DFT results

r2SCAN+U run on Mg30CrVO32 (space group P4/mmm) finished: mean Bader basin volume V_Bader of Mg = 4.5 Å³, mean Bader basin volume V_Bader of Cr = 9.2 Å³, mean Bader basin volume V_Bader of V = 9.4 Å³, mean Bader basin volume V_Bader of O = 14.0 Å³
r²SCAN run on ZnH₂Se₂O₆ (space group P2₁/c, no. 14) finished: mean Bader basin volume V_Bader of Zn = 8.8 Å³, mean Bader basin volume V_Bader of H = 1.5 Å³, mean Bader basin volume V_Bader of Se = 15.3 Å³, mean Bader basin volume V_Bader of O = 15.0 Å³
r²SCAN run on Y-Cu-Ag compound YCuAg (space group C2/m, no. 12) finished: mean Bader basin volume V_Bader of Y = 16.3 Å³, mean Bader basin volume V_Bader of Cu = 18.9 Å³, mean Bader basin volume V_Bader of Ag = 23.7 Å³
r2SCAN+U run on thallium magnesium neptunium oxide (Tl₂MgNp₃O₁₂) (space group P-1, no. 2) finished: mean Bader basin volume V_Bader of Tl = 35.6 Å³, mean Bader basin volume V_Bader of Mg = 4.6 Å³, mean Bader basin volume V_Bader of Np = 13.8 Å³, mean Bader basin volume V_Bader of O = 16.0 Å³
r²SCAN run on rubidium iron hafnium sulfide (RbFeHfS₃) (space group P-1, no. 2) finished: mean Bader basin volume V_Bader of Rb = 26.8 Å³, mean Bader basin volume V_Bader of Fe = 12.3 Å³, mean Bader basin volume V_Bader of Hf = 12.5 Å³, mean Bader basin volume V_Bader of S = 28.5 Å³
r²SCAN run on Ca5YPt6 (space group Cmmm) finished: mean Bader basin volume V_Bader of Ca = 12.6 Å³, mean Bader basin volume V_Bader of Y = 14.0 Å³, mean Bader basin volume V_Bader of Pt = 29.0 Å³
r2SCAN+U run on chromium tin tantalum oxide (CrSnTaO₆) (space group P-31c, no. 163) finished: mean Bader basin volume V_Bader of Cr = 8.2 Å³, mean Bader basin volume V_Bader of Sn = 9.8 Å³, mean Bader basin volume V_Bader of Ta = 8.9 Å³, mean Bader basin volume V_Bader of O = 12.2 Å³
r2SCAN+rVV10 run on C₅H₅CuN₃O₅ (space group Pnma, no. 62) finished: mean Bader basin volume V_Bader of Cu = 9.9 Å³, mean Bader basin volume V_Bader of C = 8.9 Å³, mean Bader basin volume V_Bader of O = 15.4 Å³, mean Bader basin volume V_Bader of N = 10.3 Å³, mean Bader basin volume V_Bader of H = 5.1 Å³
r²SCAN run on MgCuAu4 (space group C2/m) finished: mean Bader basin volume V_Bader of Mg = 5.4 Å³, mean Bader basin volume V_Bader of Cu = 11.9 Å³, mean Bader basin volume V_Bader of Au = 20.4 Å³
r²SCAN run on YbCN2 (space group Pnma) finished: mean Bader basin volume V_Bader of Yb = 14.9 Å³, mean Bader basin volume V_Bader of C = 7.0 Å³, mean Bader basin volume V_Bader of N = 16.6 Å³
r²SCAN run on Ti-Fe-Ru compound Ti₃FeRu₄ (space group P4/mmm, no. 123) finished: mean Bader basin volume V_Bader of Ti = 9.0 Å³, mean Bader basin volume V_Bader of Fe = 10.8 Å³, mean Bader basin volume V_Bader of Ru = 18.8 Å³
r²SCAN run on anti-bixbyite trimagnesium dinitride finished: mean Bader basin volume V_Bader of Mg = 5.4 Å³, mean Bader basin volume V_Bader of N = 22.6 Å³
r²SCAN run on Hf-Zr-Ti-Cu compound HfZr₂TiCu₂ (space group P4mm, no. 99) finished: mean Bader basin volume V_Bader of Hf = 19.1 Å³, mean Bader basin volume V_Bader of Zr = 18.7 Å³, mean Bader basin volume V_Bader of Ti = 12.6 Å³, mean Bader basin volume V_Bader of Cu = 19.1 Å³
r2SCAN+rVV10 run on C₁₄H₁₄N₄O₃S (space group P2₁, no. 4) finished: mean Bader basin volume V_Bader of C = 8.9 Å³, mean Bader basin volume V_Bader of H = 5.1 Å³, mean Bader basin volume V_Bader of O = 17.3 Å³, mean Bader basin volume V_Bader of N = 13.6 Å³, mean Bader basin volume V_Bader of S = 31.5 Å³
r²SCAN run on Pt3Sn2Sb (space group Cmcm) finished: mean Bader basin volume V_Bader of Pt = 21.8 Å³, mean Bader basin volume V_Bader of Sn = 18.5 Å³, mean Bader basin volume V_Bader of Sb = 20.4 Å³
r2SCAN+U run on lead lanthanum iron oxide (PbLaFe₂O₆) (space group Imm2, no. 44) finished: mean Bader basin volume V_Bader of Pb = 18.0 Å³, mean Bader basin volume V_Bader of La = 17.6 Å³, mean Bader basin volume V_Bader of Fe = 7.0 Å³, mean Bader basin volume V_Bader of O = 11.7 Å³
r²SCAN run on Hf3Fe8Al (space group R3m) finished: mean Bader basin volume V_Bader of Hf = 14.1 Å³, mean Bader basin volume V_Bader of Fe = 14.2 Å³, mean Bader basin volume V_Bader of Al = 12.2 Å³
r2SCAN+rVV10 run on calcium magnesium telluride (Ca₅MgTe₆) (space group C2/m, no. 12) finished: mean Bader basin volume V_Bader of Ca = 14.6 Å³, mean Bader basin volume V_Bader of Mg = 7.3 Å³, mean Bader basin volume V_Bader of Te = 48.5 Å³
r2SCAN+rVV10 run on Rb3Sr2NpS6 (space group C2/m) finished: mean Bader basin volume V_Bader of Rb = 28.4 Å³, mean Bader basin volume V_Bader of Sr = 19.1 Å³, mean Bader basin volume V_Bader of Np = 18.4 Å³, mean Bader basin volume V_Bader of S = 35.0 Å³
r²SCAN run on hafnium zirconium copper antimonide (Hf₃Zr₃CuSb₂) (space group P-62m, no. 189) finished: mean Bader basin volume V_Bader of Hf = 19.5 Å³, mean Bader basin volume V_Bader of Zr = 17.1 Å³, mean Bader basin volume V_Bader of Cu = 20.6 Å³, mean Bader basin volume V_Bader of Sb = 30.2 Å³
r²SCAN run on Rh₅Ge₂Si (space group Pbam, no. 55) finished: mean Bader basin volume V_Bader of Rh = 15.5 Å³, mean Bader basin volume V_Bader of Ge = 12.1 Å³, mean Bader basin volume V_Bader of Si = 8.9 Å³
r²SCAN run on Cu-Au-In compound Cu₈Au₄In (space group Pmm2, no. 25) finished: mean Bader basin volume V_Bader of Cu = 12.1 Å³, mean Bader basin volume V_Bader of Au = 18.7 Å³, mean Bader basin volume V_Bader of In = 20.3 Å³
r2SCAN+rVV10 run on cesium zinc iodide (Cs₂Zn₃I₈) (space group Cm, no. 8) finished: mean Bader basin volume V_Bader of Cs = 41.0 Å³, mean Bader basin volume V_Bader of Zn = 15.6 Å³, mean Bader basin volume V_Bader of I = 49.6 Å³
r²SCAN run on CuZnAuF6 (space group C2/c) finished: mean Bader basin volume V_Bader of Cu = 9.1 Å³, mean Bader basin volume V_Bader of Zn = 8.7 Å³, mean Bader basin volume V_Bader of Au = 19.6 Å³, mean Bader basin volume V_Bader of F = 13.6 Å³
r2SCAN+rVV10 run on CeNa₂Sb₂S₆ (space group C2/m, no. 12) finished: mean Bader basin volume V_Bader of Na = 9.4 Å³, mean Bader basin volume V_Bader of Ce = 18.6 Å³, mean Bader basin volume V_Bader of Sb = 19.9 Å³, mean Bader basin volume V_Bader of S = 32.1 Å³
r²SCAN run on tungsten manganese boride (WMnB) (space group C2/m, no. 12) finished: mean Bader basin volume V_Bader of W = 14.7 Å³, mean Bader basin volume V_Bader of Mn = 10.7 Å³, mean Bader basin volume V_Bader of B = 8.0 Å³
r²SCAN run on lanthanum cobalt indium nitride (La₆CoIn₂N) (space group P-1, no. 2) finished: mean Bader basin volume V_Bader of La = 26.6 Å³, mean Bader basin volume V_Bader of Co = 22.6 Å³, mean Bader basin volume V_Bader of In = 47.7 Å³, mean Bader basin volume V_Bader of N = 15.4 Å³
r²SCAN run on KYN₄H₈ (space group C2/c, no. 15) finished: mean Bader basin volume V_Bader of K = 21.0 Å³, mean Bader basin volume V_Bader of Y = 13.4 Å³, mean Bader basin volume V_Bader of N = 19.3 Å³, mean Bader basin volume V_Bader of H = 5.2 Å³
r²SCAN run on La-Ag-Zn compound La₅Ag₄Zn (space group P4/mmm, no. 123) finished: mean Bader basin volume V_Bader of La = 25.1 Å³, mean Bader basin volume V_Bader of Ag = 30.6 Å³, mean Bader basin volume V_Bader of Zn = 27.1 Å³
r2SCAN+rVV10 run on RbLiN₂H₄ (space group Pnma, no. 62) finished: mean Bader basin volume V_Bader of Rb = 24.6 Å³, mean Bader basin volume V_Bader of Li = 3.2 Å³, mean Bader basin volume V_Bader of N = 18.8 Å³, mean Bader basin volume V_Bader of H = 4.2 Å³
r2SCAN+rVV10 run on Mg2IBr3 (space group P-3m1) finished: mean Bader basin volume V_Bader of Mg = 6.0 Å³, mean Bader basin volume V_Bader of I = 46.5 Å³, mean Bader basin volume V_Bader of Br = 37.8 Å³
r2SCAN+U run on mercury plutonium fluoride (HgPu₂F₇) (space group P-1, no. 2) finished: mean Bader basin volume V_Bader of Hg = 44.1 Å³, mean Bader basin volume V_Bader of Pu = 17.4 Å³, mean Bader basin volume V_Bader of F = 16.1 Å³